Simulation summary

Task: estimate the DFT-PBEsol result for Y₂ScPt₆Pd₃ in C2/m.
Answer: computed electronic band gap 0.00 eV

Task: estimate the HISS+SOC result for PbSn₃S₄ in Cmmm (remark: doubtful: the gap is so narrow that the bands may be crossed or inverted).
Answer: computed electronic band gap 0.13 eV